## Au2Nb3(110) (I4/mmm, no. 139)
DFT-r2SCAN results
E_vac − EF: 4.66 eV

## NaIn2Ga (P4/mmm), (212) surface
DFT-PBEsol results
E_vac − EF: 3.58 eV

## NiW2B2(112) (Immm, no. 71), without spin polarization
DFT-r2SCAN results
E_vac − EF: 5.01 eV

## In4NiMg(021) (Cmcm, no. 63), without spin polarization
r2SCAN+rVV10 results
E_vac − EF: 3.92 eV

## MnCo2Ga4 (P4/mmm), (312) surface
DFT-r2SCAN results
E_vac − EF: 4.30 eV

## Pt3Hf(100) (Pmmn, no. 59)
DFT-r2SCAN results
E_vac − EF: 5.01 eV

## Ta3W2 (I4/mmm), (107) surface
r2SCAN+rVV10 results
E_vac − EF: 4.59 eV

## Ir2YB2C(114) (I4/mmm, no. 139)
DFT-r2SCAN results
E_vac − EF: 3.97 eV